Computed values

- Ba4MgAu5 (P21/m): r²SCAN density 8.34 g/cm³, energy above competing phases 35 meV/atom, cohesive energy 3.43 eV/atom, states at Fermi level 0.63 per eV per atom